Computed values

At the DFT (r2SCAN) level, orthorhombic Cs2ZnSi4 (Fddd) shows a calculated energy gap of 1.5 eV.

According to DFT (r2SCAN), a neutral vacancy on the selenium sublattice in Sr$_5$NaGeSe$_5$ (Cm, no. 8) (Se-rich) has a formation enthalpy of 4.3 eV.